Crystal; Symmetry; System; Method; Remark; Result
α-Al2O3; R-3c; Pt dopant on an Al site, charge -2, spin 1/2, about C1 symmetry, nucleus: O with 4 Al at 1.86 to 2.01 Å, 2.9 Å from the atom with the most spin; r²SCAN on HSE06 geometries; this charge is never the stable one; "electric quadrupole interaction constant eQV_zz/h of O-17 2.25 MHz; net unpaired spin inside the atomic Voronoi polyhedron 0.031 electrons"
HfZrO4; Pc; Al on Zr's site next to W on Hf's site, polar orthorhombic phase, Hf and Zr in alternate (001) planes, charge -1, spin 1, about C1 symmetry, nucleus: O with 1 W at 2.05 Å, 1 Al at 2.08 Å, 1 Zr at 2.11 Å and 1 Hf at 2.24 Å, 2.05 Å from the atom with the most spin; r²SCAN on HSE06 geometries; -; "electric quadrupole interaction constant eQV_zz/h of O-17 -2.48 MHz; net unpaired spin inside the atomic Voronoi polyhedron 0.060 electrons"
monoclinic HfO2; -; Al dopant on a Hf site neighboring a W dopant on a Hf site, charge 0, spin 1/2, about C1 symmetry, nucleus: O with 1 W at 1.93 Å and 2 Hf at 2.16 Å, 1.93 Å from the atom with the most spin; HSE06; the sign means little, as η is near 1; "electric quadrupole interaction constant eQV_zz/h of O-17 -2.49 MHz; asymmetry parameter η 0.93"
rock-salt MgO; -; N dopant on an O site neighboring a Mg vacancy, charge +1, spin 1, about Cs symmetry, nucleus: O with 1 N at 1.30 Å and 4 Mg at 2.16 to 2.45 Å, 1.3 Å from the atom with the most spin; r²SCAN on HSE06 geometries; -; "electric quadrupole interaction constant eQV_zz/h of O-17 -9.90 MHz; net unpaired spin inside the atomic Voronoi polyhedron 0.351 electrons"
bixbyite Y2O3; -; F dopant on an O site neighboring an Y vacancy, charge -1, spin 1/2, on the Y site with 6 O at a mean 2.28 Å, about C1 symmetry, nucleus: O with 4 Y at 2.27 to 2.37 Å, 2.76 Å from the atom with the most spin; r²SCAN on HSE06 geometries; this charge is never the stable one; "electric quadrupole interaction constant eQV_zz/h of O-17 -0.78 MHz; net unpaired spin inside the atomic Voronoi polyhedron 0.062 electrons"
HfSiO4; I41/amd; Co on Hf's site, charge +1, spin 3, about C1 symmetry, nucleus: O with 1 Si at 1.62 Å, 1 Co at 2.03 Å and 1 Hf at 2.11 Å, 2.03 Å from the atom with the most spin; r²SCAN on HSE06 geometries; "a lower, rearranged state exists; the ground state is unsure"; "electric quadrupole interaction constant eQV_zz/h of O-17 3.56 MHz; net unpaired spin inside the atomic Voronoi polyhedron 0.169 electrons"
β-Ga2O3; C2/m; Li dopant on a Ga site neighboring a Ti dopant on a Ga site, charge +1, spin 1, on the Ga site with 4 O at a mean 1.84 Å and the Ga site with 6 O at a mean 2.00 Å, about C1 symmetry, nucleus: O with 2 Ga at 1.89 to 2.01 Å and 1 Li at 1.95 Å, 3.06 Å from the atom with the most spin; r²SCAN on HSE06 geometries; -; "electric quadrupole interaction constant eQV_zz/h of O-17 -10.3 MHz; net unpaired spin inside the atomic Voronoi polyhedron 0.727 electrons"
m-ZrO2; -; Rh dopant on a Zr site, charge 0, spin 1/2, about C1 symmetry, nucleus: O with 1 Rh at 1.97 Å and 2 Zr at 2.17 to 2.21 Å, 1.97 Å from the atom with the most spin; r²SCAN on HSE06 geometries; -; "electric quadrupole interaction constant eQV_zz/h of O-17 -5.64 MHz; net unpaired spin inside the atomic Voronoi polyhedron 0.122 electrons"
tetragonal SrTiO3; -; Ir dopant on a Ti site, charge +2, spin 3/2, about C1 symmetry, nucleus: O with 1 Ir at 1.89 Å, 1 Ti at 2.12 Å and 2 Sr at 2.67 to 2.77 Å, 1.89 Å from the atom with the most spin, mean of 2 alike; r²SCAN on HSE06 geometries; some of the distortion may be the host's own; "electric quadrupole interaction constant eQV_zz/h of O-17 -4.94 MHz; net unpaired spin inside the atomic Voronoi polyhedron 0.229 electrons"
wurtzite ZnO; P63mc; Na on Zn's site next to a vacancy of O, charge 0, spin 1/2, about Cs symmetry, nucleus: O with 4 Zn at 1.93 to 2.01 Å, 4.6 Å from the atom with the most spin; r²SCAN on HSE06 geometries; this charge is never the stable one; "electric quadrupole interaction constant eQV_zz/h of O-17 -1.01 MHz; net unpaired spin inside the atomic Voronoi polyhedron 0.023 electrons"
bixbyite In2O3; -; Ti dopant on an In site neighboring a Zn dopant on an In site, charge +1, spin 1/2, on the In site with 6 O at a mean 2.19 Å and the In site with 6 O at a mean 2.19 Å, about C1 symmetry, nucleus: O with 4 In at 2.15 to 2.29 Å, 2.66 Å from the atom with the most spin; r²SCAN on HSE06 geometries; a lower, rearranged state exists; "electric quadrupole interaction constant eQV_zz/h of O-17 -1.37 MHz; net unpaired spin inside the atomic Voronoi polyhedron 0.122 electrons"
zircon (ZrSiO4); -; La dopant on a Zr site neighboring a N dopant on an O site, charge +1, spin 1/2, about C1 symmetry, nucleus: O with 1 Si at 1.61 Å, 1 Zr at 2.17 Å and 1 La at 2.29 Å, 4.84 Å from the atom with the most spin; r²SCAN on HSE06 geometries; a lower, rearranged state exists; "electric quadrupole interaction constant eQV_zz/h of O-17 -2.67 MHz; net unpaired spin inside the atomic Voronoi polyhedron 0.008 electrons"
wurtzite AlN; P63mc; O on N's site next to Y on Al's site, charge 0, spin 1/2, about C1 symmetry, nucleus: O with 3 Al at 1.83 to 2.01 Å and 1 Y at 2.22 Å, part of the defect, 2.01 Å from the atom with the most spin; r²SCAN on HSE06 geometries; this charge is never the stable one; "electric quadrupole interaction constant eQV_zz/h of O-17 2.64 MHz; net unpaired spin inside the atomic Voronoi polyhedron 0.079 electrons"
rutile TiO2; -; Rh dopant on a Ti site, charge +2, spin 3/2, about C2 symmetry, nucleus: O with 3 Ti at 1.94 to 1.99 Å, 3.44 Å from the atom with the most spin, mean of 2 alike; PBEsol on HSE06 geometries; "the ground state is unsure; the sign means little, as η is near 1"; electric quadrupole interaction constant eQV_zz/h of O-17 -1.04 MHz
rutile GeO2; -; Au dopant on a Ge site, charge -1, spin 1, about D2h symmetry, nucleus: O with 2 Ge at 1.82 to 1.84 Å and 1 Au at 2.08 Å, 2.08 Å from the atom with the most spin, mean of 4 alike; r²SCAN on HSE06 geometries; -; "electric quadrupole interaction constant eQV_zz/h of O-17 8.14 MHz; net unpaired spin inside the atomic Voronoi polyhedron 0.154 electrons"
quartz (SiO2); P3_221; S dopant on an O site neighboring interstitial Cu, charge 0, spin 1/2, about C1 symmetry, nucleus: O with 2 Si at 1.61 to 1.66 Å, 2.86 Å from the atom with the most spin; r²SCAN on HSE06 geometries; this charge is never the stable one; "electric quadrupole interaction constant eQV_zz/h of O-17 -4.11 MHz; net unpaired spin inside the atomic Voronoi polyhedron 0.109 electrons"
A-type La2O3; -; Y dopant on a La site neighboring an Y dopant on a La site, charge -1, spin 1/2, about C1 symmetry, nucleus: O with 1 Y at 2.27 Å and 3 La at 2.33 to 2.46 Å, 4.62 Å from the atom with the most spin; r²SCAN on HSE06 geometries; the defect's images may have set the spin's place; "electric quadrupole interaction constant eQV_zz/h of O-17 0.83 MHz; net unpaired spin inside the atomic Voronoi polyhedron 0.053 electrons"